## monoclinic AlZn$_{3}$Ca$_{2}$(010) slab (space group Cm), d$_{slab}$ = 8.9 Å
SOGGA results
calculated bandgap energy: 0.0 eV

## Sn$_{2}$Al$_{3}$PtCa$_{3}$, (10-10) slab, thickness ≈ 12 Å, indices referred to the ordered cell, Mg substituted for the outermost Ca
PBEsol results
electron work function: 4.2 eV